Nb2C [Pnma], Ta substituting for Nb (site 2 of 2), 1 in 16 / r2SCAN / unit-cell edge length a: 10.97 Å / b lattice parameter: 3.093 Å / cell length c: 4.974 Å / mean dopant–neighbour distance over the 3 closest atoms: 2.194 Å / ΔV/V (per-atom volumes): -0.117 %
ilmenite-type ZnTiO3 [R-3], Bi substituting for Zn, 1 in 8 / r2SCAN / unit-cell edge length a: 5.128 Å / cell length c: 14.06 Å / mean dopant–neighbour distance over the 6 closest atoms: 2.300 Å / ΔV/V (per-atom volumes): 3.644 %
Cu3AsS4 [I-42m] / PBEsol / unit-cell edge length a: 5.230 Å / cell length c: 10.42 Å; vs measured: a = 5.289 Å
PbMgBr4 [#10] / HSE06+D3 / unit-cell edge length a: 6.439 Å / b lattice parameter: 4.061 Å / cell length c: 7.361 Å / density ρ: 4.758 g/cm^3 / average nearest-neighbor distance: 2.756 Å / lattice parameter β (conventional cell): 92.38 deg